First-principles data

Formula & Symmetry & System & Theory & Remark & Result & lab value \\
\hline
Ni2AlO4 & I41/amd & Co substituting for Ni, 1 in 8 & PBE & not the ground state & net spin magnetisation per cell 1.307 Bohr magnetons; max. atomic spin moment m_s 1.375 Bohr magnetons & - \\
Nb1 Se8 W3 & Pmm2 & - & r²SCAN+rVV10 & - & electronic density of states near the Fermi level (within about 0.4 eV) 0.265 states/eV per atom & - \\
Nb1 S4 Se2 W2 & Cm & two-dimensional crystal, thickness 1 layer & PBE+D3(BJ) & doubtful & work function φ 5.7 eV & - \\
Al1 As1 Ga1 Sb1 & R3m & Ge replacing As (GeAs), at a (0001) biaxial strain of +2% (ordered structure's axes), site fraction 1/7 & PBE & - & energy of substitution 1.1 eV & - \\
white tin (tin) & - & (110) surface, 16.5 Å thin film & MACE-MPA-0 (machine-learned potential) & - & surface energy σ 0.5 J m-2 & Sn (I41/amd): mean surface energy 0.685 J/m² (in Sn vapour, wire stretching) \\
BaCu2As2 & I4/mmm & (100) surface, 10.5 Å film & r²SCAN+D3(BJ) & - & work function φ 3.9 eV & - \\
Al1 As2 Ga3 P1 Sb1 & Pm & - & PET-OMAD-S (machine-learned potential) & - & VRH shear modulus G 34.48 GPa; Hill Young's modulus E_H 87.46 GPa; highest Gamma-point phonon wavenumber of the calculated cell 387.9 cm⁻¹; mixing energy relative to Ga₃AlAs₃Sb and Ga₃AlP₃Sb in the R3m structure 0.471 meV atom⁻¹ & - \\
Al3 Ga1 In2 N6 & P31m & - & r²SCAN & - & CBM effective mass 0.20 m₀ & - \\
chalcopyrite-type CuPN₂ & - & (110) surface, 4.6 Å thin film & LDA & - & computed E_g^dir 1.554 eV & - \\
Hf1 O8 Si2 Ti1 & Imm2 & - & SevenNet-l3i5 (machine-learned potential) & - & formation energy -2.8 eV per atom & - \\
TiSi₂ (titanium disilicide) & - & slab model of the (010) surface, thickness ≈ 8 Å, Al substituted for the outermost Si & AM05 & - & work function φ 4.3 eV & - \\
SiO2 & - & (100) film, about 8 Å thick, with Se for the outermost O & PBE & - & computed band gap 3.4 eV & - \\
HfTiGe2Si2 & C2 & (100) surface, 8.8 Å film & PBEsol & doubtful: it includes the strain energy of another functional's geometry & surface energy σ 1.7 J m-2 & - \\
CrAsSe4 & P2/m & sheet, 2 layers & rev-vdW-DF2 & - & work function φ 5.7 eV & - \\
ordered Al₀.₇₅Ga₀.₂₅N & Pm & - & PET-MAD-S 1.6 (machine-learned potential) & - & volume 11 Å³ per atom & - \\
Co₉S₈ (nonacobalt octasulfide) & I4/mmm & - & WC & - & electronic density of states near the Fermi level (within about 0.4 eV) 0.459 states/eV per atom & - \\